Computed values

La2Y3LuO9 (P3m1) (+1.6% biaxial strain in the (10-10) plane, other dimensions held) was studied in HSE, where its calculated energy band gap equals 5.57 eV. As2Ga3P (I-4m2, #119) was studied in GGA-PBEsol, where its frequency of the lowest Γ-point optical mode (negative values denote imaginary frequencies) equals 71.94 cm-1. As2Ba2OZn2 (I4/mmm, #139) was studied in MS-PBEl, where its DOS near EF (about ±0.2 eV) equals 0.220 states/eV per atom. In experiments on unstrained O2V (rutile, P42/mnm), a = 4.555, c = 2.851 Å (metallic phase, above 340 K). In experiments on unstrained O2V (tetragonal, P42/mnm), the density is 4.65 g/cm³ (theoretical density). rutile O2V (P42/mnm, #136) (+0.75% strain applied along the [110] axis) was studied in r²SCAN, where its length of lattice vector a equals 4.562 Å, its unit-cell parameter c equals 2.829 Å, its crystallographic density Dx equals 4.677 g/cm3, its average nearest-neighbor distance equals 1.914 Å, its minimum first-shell coordination distance d_min of O equals 1.911 Å and its longest O–neighbour distance in the first coordination sphere equals 1.945 Å. Within MACE-MPA-0 (machine-learned potential), NaCl-type TbTe (+2% (110) biaxial strain, out-of-plane dimension fixed) is found to have a strain energy per atom of 9.368 meV per atom and a mean in-plane stress σ∥ (positive = tensile) of 2.413 GPa. O8P2SrTi (C2/c, #15) was studied in SevenNet-0+D3(BJ) (machine-learned potential), where its enthalpy of formation equals -2.80 eV atom⁻¹. CS14 (R-3m, #166) (external pressure of 4.5 GPa) was studied in r²SCAN+D3(BJ)-ATM, where its calculated energy band gap equals 2.44 eV. Within PET-OMat-S (machine-learned potential), HfLi4Sc5 (P4/mmm, #123) (remark: without LO-TO splitting) is found to have a maximum zone-center phonon frequency (no LO-TO splitting) of 369 cm-1.